First-principles data

Task: estimate the PET-OMat-S (machine-learned potential) result for the (10$\bar{1}$0) face of FeNi$_{2}$ in #189 (17.6 Å thick).
Answer: surface energy 2.17 J/m^2

Q: What does optB88-vdW give for the (110) face of BaLa$_{2}$Zn$_{3}$ in #123 (8.0 Å thick) (remark: doubtful: it includes the strain energy of another functional's geometry)?
A: The surface energy is 0.98 J/m^2.

Task: estimate the r2SCAN meta-GGA result for the (11$\bar{2}$0) face of RuCoCu$_{2}$Al$_{6}$ in #156 (6.1 Å thick).
Answer: surface energy 1.71 J/m^2

Task: estimate the BEEF-vdW result for the (100) face of SrZnIn$_{2}$Sn in #107 (9.5 Å thick) (remark: doubtful: it includes the strain energy of another functional's geometry).
Answer: surface energy 0.42 J/m^2